According to r2SCAN meta-GGA, Ti6C5 [C2/m] has a volume of 11.1 Å³/atom.
According to r2SCAN with HSE06 band edges, a native O interstitial (O<sub>i</sub>) in Ga<sub>3</sub>O<sub>3</sub>(PO<sub>4</sub>) [R3m, rhombohedral] (Δμ at the growth limit of lowest defect ΔH<sub>f</sub>) has a formation energy with Fermi level in mid gap of 4.05 eV.
At the DD-RSH-CAM level, a Ge atom occupying a C lattice site (Ge<sub>C</sub>) in Si<sub>2</sub>(CN<sub>2</sub>)N<sub>2</sub> [Aea2, orthorhombic] shows a transition level above valence band (-1/-2) of 5.04 eV and a transition level below conduction band (-1/-2) of 2.42 eV.
At the r2SCAN meta-GGA level, the (0 0 1) BiScO<sub>3</sub> surface [C2/m, monoclinic] (terminated by O over Bi) shows an outer atoms move out from slab middle (O) of -0.08 Å.
According to r2SCAN+rVV10 with HSE06 band edges, a vacant H site (Va<sub>H</sub>) in C<sub>7</sub>H<sub>6</sub>N<sub>4</sub>Zn [C2/c, monoclinic] (Wyck. 8f, x/a = 0.01, y/b = 0.24, z/c = 0.88) has a transition level above valence band (+1/0) of 1.16 eV, a transition level below conduction band (+1/0) of 4.03 eV, a transition level above valence band (0/-1) of 4.23 eV and a transition level below conduction band (0/-1) of 0.96 eV.
According to r2SCAN with HSE06 band edges, a native Sb interstitial (Sb<sub>i</sub>) in Y<sub>3</sub>Cu<sub>3</sub>Sb<sub>4</sub> [I-43d, cubic] (Δμ at the growth limit of lowest defect ΔH<sub>f</sub>) has a formation energy with Fermi level in mid gap of 3.23 eV.
According to HSE06 hybrid DFT, the Al–Al complex (Al<sub>Zn</sub>–Al<sub>Zn</sub>) in ZnO has a binding energy (positive if they attract) (Al_Zn(+1) + Al_Zn(+1) → Al_Zn–Al_Zn(+2)) of -0.60 eV.
At the r2SCAN+rVV10 level, a statistically disordered mixed crystal of Al<sub>x</sub>V<sub>1−x</sub>Sb (x = 0.867) [F-43m, cubic] shows a volume of 29.3 Å³/atom.
According to r2SCAN with HSE06 band edges, a native O interstitial (O<sub>i</sub>) in BiVO<sub>4</sub> [Pbcn, orthorhombic] has a zero phonon line (electron capture at charge +1) of 2.44 eV, a relaxation energy (electron capture at charge +1) of 1.39 eV, an emission peak if radiative (electron capture at charge +1) of 1.04 eV and an emission width at 300 K (electron capture at charge +1) of 0.75 eV.
At the r2SCAN+U level, the (10-14) surface of MgNiO3 [R-3] (ending in O over 2 O, from the bulk band edges) shows an electron affinity of 5.70 eV.
According to r2SCAN+rVV10, a neutral vacant Cd site (Va<sub>Cd</sub>) in Hg<sub>2</sub>CdS<sub>3</sub> [Cc, monoclinic] (Cd-rich) has a change of net moment of 0.0 μB.
At the r2SCAN+rVV10 with HSE06 band edges level, a C atom occupying an O lattice site (C<sub>O</sub>) in Te<sub>4</sub>O<sub>9</sub> [R-3, rhombohedral] (Wyck. 18f, x/a = 0.03, y/b = 0.77, z/c = 0.55) (remark: further charges may be stable) shows a transition level above valence band (+1/0) of 2.40 eV and a transition level below conduction band (+1/0) of 1.17 eV.
At the r2SCAN meta-GGA level, As diffusing interstitially in polar orthorhombic HfO<sub>2</sub> (+5 charge state) shows a migration barrier (along [0 0 1]) of 2.45 eV, a upper bound on the migration barrier (within the (0 1 0) plane) of 2.96 eV and a upper bound on the migration barrier (in all three dimensions) of 3.50 eV.
According to HSE06 hybrid DFT, a statistically disordered mixed crystal of Al<sub>3.733</sub>Y<sub>0.267</sub>C<sub>3</sub> [R-3m, rhombohedral] (remark: The semilocal gap was 0.06 eV narrower at other k-points than at the end members' valleys, so the gap is too wide by about that) has a calculated band gap of 1.83 eV.
According to r2SCAN meta-GGA, the (31-1) surface of Ca6Al2O [C2/m] (ending in Ca over Ca and Ca) has a surface energy of 0.60 J/m2.
At the r2SCAN meta-GGA level, a dilute Si solute in Zr3Zn3N [Fd-3m] (remark: it replaces Zn) shows a heat of solution at saturation of 0.56 eV and a change of volume of -0.8 Å³ per solute atom.
At the r2SCAN+U level, Ca<sub>2</sub>NiPtO<sub>6</sub> [C2/m, monoclinic] shows a spin polarisation at Fermi level of 96 %.
At the r2SCAN with HSE06 band edges level, interstitial H in γ-BiB3O6 [P21/c] shows an emission width at 300 K (hole capture at charge -1) of 0.95 eV.
At the r2SCAN+rVV10 with HSE06 band edges level, a F atom occupying a Se lattice site (F<sub>Se</sub>) in CdZn<sub>4</sub>Te<sub>4</sub>Se [Imm2, orthorhombic] shows an emission width at 300 K (electron capture at charge 0) of 0.45 eV.
According to HSE06 hybrid DFT, the (021) surface of MgNbF6 [C2/m] (ending in half a plane of F over half a plane of Mg, F, half a plane of F and Nb, from the bulk band edges) has an electron affinity of 4.30 eV.
At the HSE06 hybrid DFT level, MgSnGe<sub>2</sub>Cl<sub>8</sub> [P-1, triclinic] shows a calculated layer band gap of 3.89 eV.
At the DD-RSH-CAM level, antisite O on the N sublattice (O<sub>N</sub>) in SrC<sub>2</sub>O<sub>2</sub>N<sub>2</sub> [R3c, rhombohedral] (18b site (0.04, 0.13, 0.38)) shows a transition level above valence band (+1/-1) of 5.16 eV and a transition level below conduction band (+1/-1) of 2.12 eV.
According to r2SCAN meta-GGA, GeNb3O6 [P63/mcm] has a calculated band gap of 0.00 eV.
At the r2SCAN+rVV10 level, a statistically disordered mixed crystal of Pb<sub>x</sub>Ge<sub>1−x</sub>Te (x = 0.257) [Fm-3m, cubic] (remark: The cell didn't keep the structure that is given, since the atoms of one kind of site moved 0.17 Å together, so its values are those of a distorted form) shows a mixing energy of 8.9 meV/atom, an interaction parameter of 0.094 eV per shared site, a density of 6.62 g/cm³ and a volume above Vegard's law of 4.9 %.
According to r2SCAN meta-GGA, a self-trapped hole in BaTe4O9 [C2/c] has a trapping energy of 0.46 eV, a level above valence band of 1.51 eV, a distortion energy of 1.05 eV and a hopping barrier of 0.16 eV.
At the r2SCAN with HSE06 band edges level, O vacancy in ScO2 [C2/m] (site 4i at 0.4 0 0.55, in equilibrium with the phases into which the crystal would decompose) (remark: further charges may be stable) shows a formation energy with Fermi level at valence band top (charge 0) of 0.72 eV.
At the r2SCAN meta-GGA level, the Li–Ca complex (Li<sub>Ga</sub>–Ca<sub>Ga</sub>) in GaN shows a transition level above valence band (-2/-3) of 1.68 eV.
According to r2SCAN+rVV10, the (1 1 1) UO<sub>2</sub>(OH)<sub>2</sub> surface [Cmce, orthorhombic] (terminated by H over O) has a tensile surface stress averaged over directions of 1.3 N/m.
At the r2SCAN with HSE06 band edges level, antisite Ti on the Ca sublattice (Ti<sub>Ca</sub>) in Ca<sub>4</sub>TiN<sub>4</sub> [P-1, triclinic] (Wyckoff position 2i (0.26, 0.77, 0.52)) (remark: further charges may be stable) shows a transition level above valence band (+2/+1) of 1.91 eV and a transition level below conduction band (+2/+1) of 0.57 eV.
At the r2SCAN meta-GGA level, the (0 1 1) pseudo-scheelite CsReO<sub>4</sub> surface (terminated by Cs over O, from the bulk band edges) shows an ionization energy of 6.94 eV.
At the HSE06 hybrid DFT level, the In–F complex (In<sub>Sn</sub>–F<sub>O</sub>) in alpha-SnO shows a binding energy (positive if they attract) (F_O(+1) + In_Sn(-1) → F_O–In_Sn(0)) of 0.37 eV.
At the r2SCAN+rVV10 with HSE06 band edges level, a F atom occupying a S lattice site (F<sub>S</sub>) in Bi<sub>2</sub>Se<sub>2</sub>S [Pnma, orthorhombic] shows a transition level above valence band (+1/-1) of 1.41 eV and a transition level below conduction band (+1/-1) of 0.12 eV.